With HSE06, we obtain for rhombohedral InAl₄P₄Sb [R3m] (+2% (0001) biaxial strain) an average electron effective mass of 0.36 m0. When Co0.25Pd0.75 (alloy, Fm-3m) is measured, the magnetic anisotropy constant is 0.07 MJ/m³ (perpendicular film anisotropy Ku = MsHk/2, 50 nm sputtered film on MgO seed, nominal composition, approximate). With LDA, we obtain for tetragonal intermetallic CoPd₃ [P4/nmm] a DOS within ~0.2 eV of EF of 1.430 states/eV per atom, an electron spin polarization in an energy window around EF of -20.38 %, a magnetocrystalline anisotropy energy (positive for an easy axis) of -0.003 meV/atom, a MAE density (easy axis if positive) of -0.035 MJ/m³ and an orbital moment m_orb of the most strongly magnetic element of 0.083 Bohr magnetons. Calculations on rhombohedral intermetallic Rh₃Tl₄ [R-3m] with SCAN (remark: doubtful: it includes the strain energy of another functional's geometry) yield a ΔHf of 0.08 eV/atom. With PBEsol, we obtain for monoclinic K₄Ag₃AuZr₂S₈ [C2] (uniaxial [001] strain of -0.8%) a unit-cell parameter a of 11.82 Å, a lattice parameter b of 11.89 Å, a c lattice constant of 7.062 Å, a mass per unit volume of 4.087 g/cm³, a ⟨dNN⟩ of 2.656 Å and a shortest S–X distance (X in the first shell) of 2.416 Å. Calculations on rhombohedral RuPdGe₂Si₂ [R-3m] with PBEsol+DMFT yield a largest local d moment surviving at long times in the paramagnet of 0.067 Bohr magnetons, a maximum instantaneous local moment of a d shell of 1.398 Bohr magnetons and a QP mass enhancement of 1.055. Calculations on rhombohedral intermetallic Hf₇Ni₆ [R-3m] with HSE06 yield a DOS within ~0.4 eV of EF of 0.711 states/eV per atom. With PET-MAD-S 1.6+D3(BJ) (machine-learned potential), we obtain for orthorhombic CO₂ [Pbcn] (-2.25% (100) biaxial strain) a wavenumber of the lowest-lying optical phonon at the Brillouin zone centre (negative if imaginary) of -29.75 cm-1. Calculations on tetragonal CBrN [P4/nmm] (P = 1.5 GPa) with vdW-DF3-opt1 yield a wavenumber of the lowest-lying optical phonon at the Brillouin zone centre (negative if imaginary) of 84.00 cm-1. Calculations on orthorhombic CoPtGeSi [Pmc2₁] (shear strain of +3.6% between the [001] and [100] directions) with HSE06 yield a calculated band gap of 0.00 eV. With rev-vdW-DF2, we obtain for trigonal Ga₃AlSe₂S₂ [P3m1] a ΔHf of -0.71 eV/atom. Calculations on orthorhombic intermetallic TaNbPd₄ [Cmmm] with MACE-MPA-0 (machine-learned potential) (remark: without LO-TO splitting) yield a highest optical phonon frequency at Γ of 203 cm-1. Calculations on monoclinic barium calcium nitride BaCaN₄ [C2] (shear strain of +1.5% between the [001] and [010] directions) with OFR2 yield a DOS within ~0.2 eV of EF of 0.459 states/eV per atom.